First-principles data

- CuCdHgGaS4 (space group I-4): LMBJ calculated smallest direct gap 0.955 eV
- tetragonal Co4VHf3 (space group P4/mmm): HISS calculated band gap 0.0 eV
- triclinic InCdLiTe2Se (space group P1), 50% unlike-species pairs, P1 ordering: vdW-DF-cx (remark: doubtful: it includes the strain energy of another functional's geometry) energy of formation -0.6 eV per atom
- rhombohedral In5N2As3 (space group R3m): r2SCAN density 5.998 g/cm³, mean distance to the nearest neighbour 2.378 Å, lattice constant a 3.992 Å, lattice constant c 49.75 Å, mean distance from the In site to its first shell of neighbours 2.472 Å